compound	space group	system	functional	remark	formation energy [eV]
SrRh6SbAs3	P-6m2	neutral Sr interstitial, 33-atom cell, from the pure elements	LDA	doubtful: it includes the strain energy of another functional's geometry	4.77
orthorhombic La2YNi	No. 62	neutral lanthanum on the yttrium site (La_{Y}), 32 atoms per supercell, pure elements as reference	r2SCAN	-	-0.01
orthorhombic HfSnTe4	No. 36	neutral missing hafnium atom (v_{Hf}), 36 atoms per supercell, pure elements as reference	optB88-vdW	doubtful: it includes the strain energy of another functional's geometry	3.52
tetragonal TiMnRh2	No. 123	neutral rhodium on the manganese site (Rh_{Mn}), 32 atoms per supercell, pure elements as reference	r2SCAN	-	1.66
tetragonal PdRh2Se4	No. 141	neutral missing rhodium atom (v_{Rh}), 28 atoms per supercell, pure elements as reference	PBEsol	-	2.20
SrLaPSe	R3m	neutral P vacancy, 28-atom cell, from the pure elements	vdW-DF-cx	doubtful: it includes the strain energy of another functional's geometry	3.64
VWRu6	P-6m2	neutral W-on-Ru antisite (site 2 of 2), 24-atom cell, from the pure elements	PBEsol	-	0.17
triclinic Ga8Se3S5	No. 1	neutral missing sulfur atom (v_{S}) (site 2 of 5), 32 atoms per supercell, pure elements as reference	PBEsol+D3	doubtful: it includes the strain energy of another functional's geometry	3.37
orthorhombic Ca3InNSb2	No. 71	neutral antimony on the indium site (Sb_{In}), 35 atoms per supercell, pure elements as reference	PBEsol	-	0.37
hexagonal Ca3CoIn3Sn2	No. 189	neutral tin on the calcium site (Sn_{Ca}), 27 atoms per supercell, pure elements as reference	HSE06	doubtful: it includes the strain energy of another functional's geometry	0.93
AgInGa2	P4/mmm	neutral Ga-on-Ag antisite, 32-atom cell, from the pure elements	r2SCAN+D3(BJ)	-	0.05
monoclinic TiNi3Si4	No. 6	neutral nickel on the titanium site (Ni_{Ti}), 32 atoms per supercell, pure elements as reference	vdW-DF2	doubtful: it includes the strain energy of another functional's geometry	-0.66